Calculated properties

crystal	space group	system	method	remark	result
CsSr6N12	No. 139	-	r²SCAN+rVV10	-	density 4.17 g/cm³; energy above competing phases 38 meV/atom; cohesive energy 4.34 eV/atom; states at Fermi level 0.20 per eV per atom
Lu2I2Cl	No. 12	-	optB86b-vdW	-	formation energy -1.30 eV per atom
HfCoRu2Al2	P-3m1	-	r²SCAN	-	magnetic moment 0.00 μB per atom
Si3CO4	No. 15	-	r²SCAN	-	electronic permittivity by r2SCAN 2.71
LiZr3Zn4	Im-3m	-	r²SCAN	-	bulk modulus 95 GPa
MgCdTe2	R-3m	-	HSE06	-	calculated least direct gap 0.43 eV; calculated band gap with spin-orbit coupling 0.00 eV
Ir2Ga2Sn	P-4c2	(102) surface	r²SCAN	-	surface energy 1.33 J/m²
KCaReO5	No. 63	-	r²SCAN	-	volume 15.6 Å³ per atom
BaRu2P2	No. 139	-	r²SCAN	-	bulk modulus 98 GPa
CoRuAu4Al3	No. 63	-	r²SCAN	-	formation energy -0.39 eV per atom
GeWO4	No. 14	-	GGA-PBEsol	-	volume 13.4 Å³ per atom
Cs2Nb7O18	No. 164	-	r²SCAN	-	density 4.82 g/cm³; energy above competing phases -20 meV/atom; cohesive energy 6.48 eV/atom; states at Fermi level 0.25 per eV per atom
Zn4Be3Ge3O12S	No. 218	-	r²SCAN	-	formation energy -2.04 eV per atom
HfMnCo4	F-43m	-	r²SCAN	-	formation energy -0.26 eV per atom
ScGaO3	C2/m	-	r²SCAN	-	volume 11.8 Å³ per atom
Cu3WO6	No. 205	-	HSE06	-	magnetic moment 0.00 μB per atom
HfPt5Al	P4/mmm	-	r²SCAN	-	mean energy of a set of vacancies 1.69 eV
Mg7Br12	No. 148	-	r²SCAN+rVV10	-	energy above competing phases 137 meV/atom
GeSi7	P21	-	r²SCAN+rVV10	-	formation energy 0.04 eV per atom
La2RuIr3	P-3m1	-	r²SCAN+rVV10	-	bulk modulus 184 GPa
Cs2HfO3	No. 62	-	r²SCAN+rVV10	-	magnetic moment 0.00 μB per atom
ZrW2N4(100) surface	No. 60	-	r²SCAN	may be polar	surface energy 3.90 J/m²
PdIn	P213	-	r²SCAN	-	density 10.28 g/cm³; energy above competing phases 0 meV/atom; cohesive energy 3.82 eV/atom; states at Fermi level 0.32 per eV per atom
TaCu6Ga4Al2	Immm	(010) surface	r²SCAN	on the TaGa4 side of (010), N next to Ta, H to Ga and Ta	barrier to splitting gaseous NH3 in r2SCAN 0.07 eV; barrier to splitting adsorbed NH3 in r2SCAN 1.22 eV; transition-state energy for splitting NH3 in r2SCAN 0.07 eV; energy of NH3's fragments side by side in r2SCAN -0.76 eV
CoSe2	No. 60	-	r²SCAN	-	bulk modulus 102 GPa
Na2Sc4S5	No. 164	-	r²SCAN+rVV10	-	volume 20.2 Å³ per atom
MgIn3As3Te	No. 12	-	GGA-PBEsol	-	formation energy -0.28 eV per atom
Lu4Sn3O12	P-1	-	HSE06	-	calculated least direct gap 4.40 eV
MgVO2(10-14) surface	No. 166	-	r²SCAN	-	ionization energy 1.92 eV
K3MoO5	P63mc	-	r²SCAN+U	-	shear modulus 14 GPa; Young's modulus 35 GPa
TaP(102) surface	No. 109	-	r²SCAN	-	surface energy 2.66 J/m²
Co3RuAl4	No. 166	-	r²SCAN	-	volume 11.8 Å³ per atom